Calculated properties

With r²SCAN, we obtain for one extra Ge atom in cobalt disilicide (space group Fm-3m, cubic) (in a Co site, the original Co pushed off it) (remark: probably only metastable against splitting into two defects) a distance from the Ge defect atom to the nearest Co site of the perfect lattice of 0.06 Å.